Calculated properties

[transition-state theory with Eckart tunneling on r2SCAN-D4//ωB97X-D3(BJ)] metathesis reaction Rh(CH₂CHCH₂)₃ + SiH₂Cl₂ → Rh(CH₂CHCH₂)₂Cl + SiH₂ClCH₂CHCH₂ in the gas phase (remark: not checked against measurements; part of the path wasn't followed, so the barrier may be higher): log10(k_∞/cm³ molecule⁻¹ s⁻¹) at 100 °C = -27.0, log10(k_∞/cm³ molecule⁻¹ s⁻¹) at 200 °C = -24.6, log10(k_∞/cm³ molecule⁻¹ s⁻¹) at 300 °C = -23.0, log10(k_∞/cm³ molecule⁻¹ s⁻¹) at 400 °C = -21.8
[transition-state theory with Eckart tunneling on ωB97M-V//ωB97X-D3(BJ)] gas-phase reaction SiCl(CH3)3 + Si(O)(OSiH3)3 → SiCl(CH2)(CH3)2 + Si(OH)(OSiH3)3, second reactant: a molecular model of a non-bridging oxygen, which is an Si-O radical; surface modeled: silica (remark: not checked against measurements; overstated, as the saddle lies below the reactants): log10(k_∞/cm³ molecule⁻¹ s⁻¹) at 100 °C = -15.1, log10(k_∞/cm³ molecule⁻¹ s⁻¹) at 200 °C = -15.5, log10(k_∞/cm³ molecule⁻¹ s⁻¹) at 300 °C = -15.7, log10(k_∞/cm³ molecule⁻¹ s⁻¹) at 400 °C = -15.8